Calculated properties

Calculations on WSiC₂ (space group R3m, rhombohedral) with PET-OMat-S (machine-learned potential) yield an atomic volume of 11.7 Å3/atom.